With r2SCAN+rVV10, we obtain for Fm-3m BaSe(100) on R-3m AgScO2(01-12) a work of separation of 0.643 J/m², a smallest cross-interface atomic separation of 2.92 Å and an interfacial dipole of -0.427 eV. With r2SCAN+rVV10, we obtain for orthorhombic Cu₃Sn (001)/monoclinic ZrTe₃ (001) a work of separation of 0.650 J/m², a smallest cross-interface atomic separation of 2.76 Å and a contact potential difference Φ(film) − Φ(substrate) of -0.436 eV. Calculations on cubic RbH (110)/orthorhombic InS (101) with r2SCAN+rVV10 yield a work of separation of 0.826 J/m², a smallest cross-interface atomic separation of 1.85 Å and an interfacial dipole of -2.95 eV. Calculations on R-3m KErS2(10-14) on P63/mmc MoSe2(0001) with r2SCAN+rVV10 yield a work of separation of 0.333 J/m², a smallest cross-interface atomic separation of 3.44 Å and an interfacial dipole of -0.263 eV. With r2SCAN+rVV10, we obtain for orthorhombic ZrO₂ (100)/tetragonal Ba₂ZrS₄ (001) a work of separation of 0.926 J/m², a smallest cross-interface atomic separation of 2.69 Å and an interfacial dipole of 1.61 eV. With r2SCAN+rVV10, we obtain for P6322 BaAl2O4(0001) on P-3m1 Ge2As2Te5(0001) a work of separation of 0.363 J/m², a smallest cross-interface atomic separation of 2.93 Å and an interfacial dipole of 0.726 eV. With r2SCAN+rVV10, we obtain for cubic CdTe (110)/cubic OsSi (110) a work of separation of 1.52 J/m², a smallest cross-interface atomic separation of 2.72 Å and an interfacial dipole of -1.32 eV. With r2SCAN+rVV10, we obtain for cubic LiI (100)/tetragonal GeO₂ (100) a work of separation of 0.500 J/m², a smallest cross-interface atomic separation of 2.01 Å and an interfacial dipole of -0.704 eV. Calculations on Os(0001) on HfO2(100) (polar orthorhombic hafnia structure) with r2SCAN+rVV10 (remark: this method failed a lab check: a work of adhesion's change between two substrates) yield a work of separation of 1.71 J/m², an interfacial work of adhesion (bounded above by 2γ of the metal) of 1.71 J/m² and a Young's contact angle of 122 degrees. Calculations on Fm-3m Al(100) on Cmcm ZrSi(010) with r2SCAN+rVV10 yield a work of separation of 2.55 J/m², a smallest cross-interface atomic separation of 2.45 Å and a contact potential difference Φ(film) − Φ(substrate) of -0.178 eV. Calculations on orthorhombic FeAl₃Si₂ (100)/tetragonal CdZnTe₂ (112) [zincblende (110)] with r2SCAN+rVV10 (remark: this method failed a lab check: work of separation) yield a work of separation of 0.748 J/m². Calculations on trigonal Ta₂C (101̄0)/hexagonal Co (101̄1) with r2SCAN+rVV10 yield a work of separation of 5.26 J/m², a smallest cross-interface atomic separation of 2.40 Å and a contact potential difference Φ(film) − Φ(substrate) of -0.478 eV. Calculations on cubic LaMg₃ (110)/tetragonal PdHg (101) with r2SCAN+rVV10 yield a work of separation of 2.27 J/m², a smallest cross-interface atomic separation of 2.54 Å and a contact potential difference Φ(film) − Φ(substrate) of -1.13 eV. Calculations on orthorhombic Cu₂HgSiS₄ (010)/rhombohedral GeSb₂Te₄ (0001) with r2SCAN+rVV10 yield a work of separation of 0.274 J/m², a smallest cross-interface atomic separation of 3.51 Å and an interfacial dipole of 0.0687 eV. Calculations on Pm-3m SrMg(111) on R-3m RbSmO2(0001) with r2SCAN+rVV10 (remark: this method failed a lab check: work of separation) yield a work of separation of 0.148 J/m². With r2SCAN+rVV10, we obtain for cubic Rb₂O (100)/cubic MgSe (100) a work of separation of 0.240 J/m², a smallest cross-interface atomic separation of 3.48 Å and an interfacial dipole of -1.15 eV. With r2SCAN+rVV10, we obtain for P-31m Li2ZrF6(10-10) on P42/mnm SnO2(100) a work of separation of 0.462 J/m², a smallest cross-interface atomic separation of 1.86 Å and an interfacial dipole of -1.30 eV. With r2SCAN+rVV10, we obtain for C2 Ni5Ge3(100) on F-43m GaN(100) (remark: this method failed a lab check: work of separation) a work of separation of 3.85 J/m². Calculations on tetragonal BaWO₄ (001)/orthorhombic CaSnO₃ (010) with r2SCAN+rVV10 yield a work of separation of 1.45 J/m², a smallest cross-interface atomic separation of 2.21 Å and an interfacial dipole of -0.652 eV. With r2SCAN+rVV10, we obtain for cubic Au (111)/tetragonal HfSiS (001) a work of separation of 0.815 J/m², a smallest cross-interface atomic separation of 2.55 Å and a contact potential difference Φ(film) − Φ(substrate) of 0.497 eV. Calculations on P-6m2 MoP(10-11) on Fm-3m TiN(100) with r2SCAN+rVV10 yield a work of separation of 2.25 J/m², a smallest cross-interface atomic separation of 2.19 Å and a contact potential difference Φ(film) − Φ(substrate) of 1.38 eV. With r2SCAN+rVV10, we obtain for rhombohedral In₆WO₁₂ (0001)/orthorhombic KO (111) a work of separation of 0.475 J/m², a smallest cross-interface atomic separation of 2.64 Å and an interfacial dipole of 2.11 eV. Calculations on P63/mmc Ti(10-10) on P4/nmm BaZrN2(001) with r2SCAN+rVV10 (remark: this method failed a lab check: work of separation) yield a work of separation of 2.05 J/m². With r2SCAN+rVV10, we obtain for R-3m Bi(01-12) on Im-3m W(110), fit 2 a work of separation of 2.45 J/m², a smallest cross-interface atomic separation of 2.85 Å and a contact potential difference Φ(film) − Φ(substrate) of -1.04 eV. Calculations on Pn-3m SiC2N4(110) on C2/c Y2SiO5(20-1) with r2SCAN+rVV10 yield a work of separation of 0.806 J/m², a smallest cross-interface atomic separation of 1.60 Å and an interfacial dipole of -0.0113 eV. Calculations on hexagonal TaSi₂ (0001)/hexagonal Pr (0001) with r2SCAN+rVV10 yield a work of separation of 2.91 J/m², a smallest cross-interface atomic separation of 2.76 Å and a contact potential difference Φ(film) − Φ(substrate) of 1.02 eV. Calculations on Sb₂Se₂S (2L) with r2SCAN+rVV10 (remark: this method failed a lab check: work of separation) yield a work of separation of 0.295 J/m². Calculations on P63/mmc Nb4AlC3(0001) on R-3m Bi(0001) with r2SCAN+rVV10 yield a work of separation of 1.67 J/m², a smallest cross-interface atomic separation of 2.82 Å and a contact potential difference Φ(film) − Φ(substrate) of 0.588 eV. Calculations on tetragonal CoF₂ (101)/trigonal Mg₃Sb₂ (101̄1) with r2SCAN+rVV10 yield a work of separation of 0.957 J/m², a smallest cross-interface atomic separation of 1.97 Å and an interfacial dipole of 0.808 eV. With r2SCAN+rVV10, we obtain for trigonal Ag₂F (011̄1)/cubic TiC (100) a work of separation of 1.88 J/m², a smallest cross-interface atomic separation of 2.14 Å and a contact potential difference Φ(film) − Φ(substrate) of 0.116 eV. With r2SCAN+rVV10, we obtain for cubic Xe (100)/tetragonal InGaAs₂ (100) [zincblende (110)] a work of separation of 0.131 J/m², a smallest cross-interface atomic separation of 3.95 Å and an interfacial dipole of -0.179 eV. With r2SCAN+rVV10, we obtain for Cu3Au(111) on Ta2C(0001) (anti-CdI2 structure) a work of separation of 4.26 J/m², an interfacial work of adhesion (bounded above by 2γ of the metal) of 3.26 J/m², a Young's contact angle of 0 degrees and an interlayer distance at the interface of 2.23 Å.